Simulation summary

We ran DFT (r2SCAN) on Y on Hf's site next to a vacancy of O in monoclinic HfO2 (P21/c) (in its lowest form at each charge) (remark: not checked against measurements) and found that its relaxation volume in charge state -1 with the Fermi level at the valence band maximum is 5.0 Å3, its relaxation volume at charge -1, Fermi level at the bottom of the conduction band is 4.1 Å3, its dE_f/dε_∥ ((001) biaxial strain, tension positive, charge state -1, E_F = E_VBM) is -104 meV/% and its strain derivative of the defect formation energy under uniaxial tension along [100], charge state -1, Fermi level at the VBM is -57 meV/%.
When the band of the Ta-O stretch of OH bonded to Ta (mixed with the bend of OH bonded to Ta; the higher in wavenumber of 2 such; one mode per cell) at the reacting site before the step Ta-O-H* + HfCl4 → Ta-O-HfCl3* + HCl (earlier: TaCl5 binds at O-H and loses Cl as HCl, then H2O replaces the grafted group's Cl with OH, releasing HCl (four times)) on α-cristobalite SiO2(101) with 4.9 single silanols per nm² (1.6 nm² cell) is calculated with rev-vdW-DF2, the average bond length for the stretching mode is 1.891 Å.
We ran HSE06 on r²SCAN geometries on an In atom (bonded to 6 O; 3.95 Å from the defect) at an O vacancy holding one H (charge -1; as H on metal; the missing O was bonded to 3 In and 1 Ga; nearest metals In at 2.2 Å, In at 2.6 Å, Ga at 2.7 Å, In at 2.8 Å and In at 3.3 Å) in amorphous 5:1:6 indium-gallium-zinc oxide (remark: such values missed their lab check, which had only other elements; a learned potential made the glass; it may ionize in a larger cell; metals trap two of the electrons, and in HSE06 such forms are almost never as stable as charge +1) and found that its C_Q (e²qQ/h) of ¹¹⁵In is -198 MHz.
We ran DFT (r2SCAN) on O_i point defect near the interface of a-La₂O₃ on a-SiO₂ (4.4 Å into the amorphous La2O3 from interface 1, bonded to 2 La + 1 Si at charge +2, bonded to 2 La + 1 Si at charge -2, Fermi level at the VBM of amorphous La2O3, against O2 molecules) (remark: one site in one model; includes a wider rearrangement of the stack; the defect moves or rebonds away from this site; its depth differs with its charge; not checked against measurements) and found that its formation energy for a defect charge of -2 is 1.62 eV.
We ran DFT (r2SCAN) on a near-interfacial V_Ge center in an Al₂O₃-on-Ge(001) stack (0.6 Å into the Ge from interface 1, the upper (001) face of Ge against Al2O3, at a site bonded to 2 Ge + 2 O) (remark: one site in one model; includes a wider rearrangement of the stack; the carrier is trapped on other atoms nearby; its rebonding leaves an atom further out short of a bond; not converged with the cell's size; the same calculation in HSE06 missed its lab check) and found that its thermodynamic transition level ε(-1/-2) relative to the Ge valence band maximum is 0.07 eV.
We ran r²SCAN-D4//rev-vdW-DF2 on Ti(C₅H4tBu)2Cl₂(s) (molecular crystal, P212121, Z = 4 (primitive cell)) (remark: the same calculation in rev-vdW-DF2 missed its lab check on differences between like compounds; melting and decomposition are ignored; this method overstates metal-organics' vapor pressures, on average over tenfold) and found that its log10 VP (Pa, 25 °C) is -4.6, its log10 VP (Pa, 200 °C) is 3.1, its log10 VP (Pa, 250 °C) is 4.4, its log10 VP (Pa, 300 °C) is 5.4 and its sublimation temperature T_sub at a vapour pressure of 1 mmHg is 439 K.
When [VO(C₄H₄O₆)(H₂O)₃](aq) (octahedral, doublet, ligand bound by 1 alcohol O and 1 carboxyl O, protonated at alcohol O and carboxyl O; ligand, in any protonation state: L-tartrate) is calculated with B3LYP-D4/C-PCM with 12 explicit outer waters, the mean bond length from V to the ligand's alcohol O is 1.908 Å, the average V–O(carboxyl) bond length is 2.020 Å, the mean bond length ⟨V–O_oxo⟩ is 1.601 Å, the d_avg(V–OH₂) is 2.184 Å, the number of hydrogen bonds accepted from the solute by outer-shell water molecules is 6 and the number of hydrogen bonds donated to the solute by outer-shell water molecules is 5.
We ran DFT (r2SCAN) on an O vacancy with added N near the interface of amorphous HfO2 on amorphous InGa3Zn2O8 (2.0 Å into the amorphous HfO2 from interface 1) (remark: one site in one model; one charge is only metastable; the defect moves or rebonds away from this site; includes a wider rearrangement of the stack; the same calculation in HSE06 missed its lab check) and found that its +4/+3 trap level above the valence band edge of amorphous InGa₃Zn₂O₈ is 2.18 eV, its +4/-1 trap level above the valence band edge of amorphous InGa₃Zn₂O₈ is 1.84 eV and its +3/+2 trap level above the valence band edge of amorphous InGa₃Zn₂O₈ is 2.32 eV.
We ran DFT (LDA) on perovskite SrZrO3 with 1 Zn for Zr and 2 La for Sr in 8 formula units (lowest arrangement found, stress-free, space group P1, pseudocubic axes a ≤ b ≤ c, single domain at 0 K and fixed strain) (remark: the same calculation in r2SCAN+rVV10 missed its lab check; the cell is polar, so this may be a frozen ferroelectric's response) and found that its directionally averaged static relative permittivity ε_r is 31.6, its a-axis static dielectric constant is 32.6, its static relative permittivity along the b axis is 30.8 and its static dielectric constant along c is 31.3.
When the reaction YBr* + F* + HBr(g) → YBr2* + HF(g) at a top Y atom (originally bonded to 8 F) on YF3(010) (1.66 nm² cell) is calculated with ωB97M-V//r²SCAN+rVV10 (remark: not checked against measurements), the ligand uptake energy (negative = exothermic) is 0.01 eV.
We ran r²SCAN + T-matrix and Boltzmann transport on C on Zn's site in ZnTe (F-43m) (neutral) (remark: this method missed its lab check) and found that its critical defect density n_c for a 10% loss of lattice thermal conductivity (LTC) at 300 K is 1.1e+19 cm⁻³ and its critical defect density n_c for a 50% loss of lattice thermal conductivity (LTC) at 300 K is 1.4e+20 cm⁻³.
We ran DFT (r2SCAN) on tetragonal Sn (tin) (I4₁/amd, tetragonal) (β-Sn structure, shear on the (010) plane in the [001] direction, all other stress components relaxed) (remark: not checked against measurements; so low a stress is rough, and there may be a later peak; the functionals may not fail in the same way) and found that its shear strain (engineering) at peak stress is 7.0 %.
We ran HSE06 on r²SCAN+rVV10 geometries on the nonpolar orthorhombic Pbcn polymorph of HfO₂ at an Tm cation fraction of 6.25% and a compensating O-vacancy site fraction of 1.56% (zero external stress, random alloy modelled by one Hf₃₀Tm₂O₆₃ SQS) (remark: not checked against measurements; 4f levels left out) and found that its calculated energy band gap (counting any defect levels) is 5.02 eV.
We ran DFT-PBEsol on a coherent, periodic (001) multilayer of perovskite-phase SrTiO₃ and CaTiO₃ (3 and 1 cation planes in turn, stress-free, space group Pmc21, pseudocubic axes a ≤ b, single domain at 0 K and fixed strain) (remark: the same calculation in r2SCAN+rVV10 missed its lab check; a very soft mode makes the permittivity uncertain normal to the layers; functionals disagree over twofold along one direction; the cell is polar, so this may be a frozen ferroelectric's response; omits the quantum motion that keeps real SrTiO3 non-polar) and found that its smallest eigenvalue of the static dielectric tensor is 212, its intermediate principal static relative permittivity is 229 and its largest principal static dielectric constant is 710.
When a Cl atom (in BCl2; bonded to B) of the adsorbed product of the step BCl3 → BCl2* + Cl* on bare Pt(111) slab (areal coverage of 0.94 per square nanometer) is calculated with PBEsol ΔSCF on r²SCAN+rVV10 geometries (remark: its lab check passed, but had no case like this; the program warned about the relaxation's electronic state; the product may have lower forms), the Cl 2p3/2 BE (vs. E_F, one-point calibration to experiment) is 198.39 eV.
We ran r²SCAN+rVV10 on rescaled r²SCAN geometries on the I interstitial in cubic Pd (palladium) (Fm-3m, cubic) (energetically most favorable site, I supplied by HI precursor, H₂ given off) (remark: not checked against measurements; run without spin, though r2SCAN would give the crystal moments; the small cell strains the interstitial, raising its energy) and found that its solution energy E_sol excluding zero-point energy is 4.19 eV and its ΔE_sol (with r2SCAN ZPE correction) is 4.22 eV.